{"formula": "monoclinic Al2 Ga3 N1 P4 (0 1 0) surface", "sg": "Cm", "case": "3.7-Å-thick slab", "xc": "HISS", "electron affinity (EA) [eV]": 3.26}
{"formula": "trigonal Bi1 Cl6 Cs1 Mn1 (11-20) surface", "sg": "P312", "case": "10.2-Å-thick slab", "xc": "AM05", "electron affinity (EA) [eV]": 3.56}
{"formula": "cubic Hg1 K1 Te1 Tl1 (1 1 0) surface", "sg": "F-43m", "case": "8.5-Å-thick slab", "xc": "HSE06", "remark": "doubtful: the cells may differ in a second way, such as a distortion that only some of them made, so their differences needn't come from the stated change", "electron affinity (EA) [eV]": 2.84}
{"formula": "Ba3GeO", "sg": "Pnma", "case": "(100) surface, 11.3 Å film", "xc": "PBEsol", "electron affinity (EA) [eV]": 1.76}
{"formula": "monoclinic Br1 Cs5 H4 (1 0 0) surface", "sg": "C2/m", "case": "13.2-Å-thick slab", "xc": "PBEsol", "electron affinity (EA) [eV]": 0.70}
{"formula": "tetragonal Al1 P1 (0 0 1) surface", "sg": "P4_2/mnm", "case": "11.7-Å-thick slab", "xc": "HISS", "electron affinity (EA) [eV]": 3.48}
{"formula": "monoclinic Ge1 O4 Sr2 (1 1 0) surface", "sg": "P2_1/m", "case": "7.9-Å-thick slab", "xc": "PBEsol", "electron affinity (EA) [eV]": 1.44}
{"formula": "monoclinic ordered Cd0.4Zn0.6S0.2Se0.8 (1 0 0) surface", "sg": "C2", "case": "9.1-Å-thick slab", "xc": "HISS", "electron affinity (EA) [eV]": 4.05}
{"formula": "monoclinic ordered GaTe0.5S0.5", "sg": "C2/m", "case": "two-dimensional (2D) nanosheet, 2 layers thick", "xc": "HSE06+D3", "electron affinity (EA) [eV]": 3.86}
{"formula": "monoclinic O4 Sc4 Se4 Ti1 (1 1 0) surface", "sg": "C2/m", "case": "10.1-Å-thick slab", "xc": "BEEF-vdW", "electron affinity (EA) [eV]": 5.25}
{"formula": "trigonal I6 Mn1 Sb1 Tl1 (11-20) surface", "sg": "P312", "case": "11.3-Å-thick slab", "xc": "HSE06", "electron affinity (EA) [eV]": 3.83}
{"formula": "FrNa2P", "sg": "Pmmn", "case": "(100) surface, 5.0 Å film", "xc": "HSE12s", "electron affinity (EA) [eV]": 1.85}